DFT results

crystal & method & remark & result \\
\hline
amorphous Zn50Ge22W17Si11 oxide & r2SCAN+rVV10 & a learned potential made the glass & density 5.218 g/cm³; Young's modulus 71.2 GPa; mean coordination of the cations 4.42; mean bond length 1.878 Å; formation energy -1.97 eV/atom \\
amorphous In36Zn36Ge28 oxide & r2SCAN+rVV10 & a learned potential made the glass & density 5.785 g/cm³; Young's modulus 91.8 GPa; mean coordination of the cations 4.82; mean bond length 2.009 Å; formation energy -1.72 eV/atom \\
amorphous Zr53Si33Nb9W5 & r²SCAN & a learned potential made the glass & density 6.489 g/cm³; mean coordination 11.9; mean bond length 3.022 Å; formation energy -0.471 eV/atom \\
amorphous Si$_{0.67}$Al$_{0.33}$O$_{1.335}$N$_{0.334}$ & r2SCAN+rVV10 & a learned potential made the glass & density 2.645 g/cm³; Young's modulus 114 GPa; mean coordination of the cations 4.09; mean bond length 1.708 Å; formation energy -2.57 eV/atom \\
amorphous Ge$_{28}$As$_{6}$Te$_{20}$Se$_{46}$ (at.%) & r2SCAN+rVV10 & a learned potential made the glass & density 4.607 g/cm³; Young's modulus 19.4 GPa; mean coordination 2.62; mean bond length 2.464 Å; formation energy -0.108 eV/atom \\
amorphous Fe$_{50}$Co$_{36}$B$_{14}$ (at.%) & r²SCAN & a learned potential made the glass & density 7.869 g/cm³; mean coordination 12.5; mean bond length 2.488 Å; formation energy 0.0346 eV/atom \\
amorphous Al66B19Zr15 oxide & r2SCAN+rVV10 & a learned potential made the glass & density 3.492 g/cm³; Young's modulus 142 GPa; mean coordination of the cations 4.65; mean bond length 1.824 Å; formation energy -3.17 eV/atom \\
amorphous Si57B43 oxide & r2SCAN+rVV10 & a learned potential made the glass & density 2.032 g/cm³; Young's modulus 43.5 GPa; mean coordination of the cations 3.56; mean bond length 1.527 Å; formation energy -2.79 eV/atom \\
amorphous Si25Ga15Ag10S50 & r2SCAN+rVV10 & a learned potential made the glass & density 3.312 g/cm³; Young's modulus 43.5 GPa; mean coordination 3.37; mean bond length 2.337 Å; formation energy -0.434 eV/atom \\
amorphous (Al$_{2}$O$_{3}$)$_{0.307}$(La$_{2}$O$_{3}$)$_{0.272}$(Ta$_{2}$O$_{5}$)$_{0.175}$(SiO$_{2}$)$_{0.246}$ & a learned potential & - & density 5.225 g/cm³; number density 72.04 atoms/nm³; mean coordination of the cations 5.544 \\
amorphous La$_{0.64}$Zr$_{0.36}$O$_{1.44}$N$_{0.16}$ & r2SCAN+rVV10 & a learned potential made the glass & density 6.023 g/cm³; Young's modulus 93.0 GPa; mean coordination of the cations 6.42; mean bond length 2.365 Å; formation energy -3.47 eV/atom \\
amorphous Ca70Ti20Fe10 & r²SCAN & a learned potential made the glass & density 2.045 g/cm³; mean coordination 12.2; mean bond length 3.608 Å; formation energy 0.159 eV/atom \\